CuGeF6 (space group P3)
functional: DFT-PBEsol
average volume per atom: 12.2 Å³/atom